{"formula": "GeSi5", "sg": "Pmma, No. 51", "case": "at 3 GPa", "xc": "PBE", "distance from Ge to its farthest first-shell neighbor [Å]": 2.397, "volume change [%]": -3.257}
{"formula": "YAgSeTe", "sg": "R3m, No. 160", "xc": "PET-OMat-S+D3(BJ) (machine-learned potential)", "single-crystal elastic constant C44 [GPa]": 15.38}
{"formula": "platinum dibismuthide", "sg": "P-3m1, No. 164", "case": "started as P-3m1", "xc": "LDA", "formation energy from the elements [eV atom⁻¹]": -0.21}
{"formula": "GeSi3O8", "sg": "C2", "case": "+1.6% biaxial strain in the (001) plane", "xc": "rigid-ion Morse (force field)", "energy difference ΔE with respect to the unstrained lattice [meV atom⁻¹]": 0.799, "mean biaxial stress (tension positive) [GPa]": 0.483}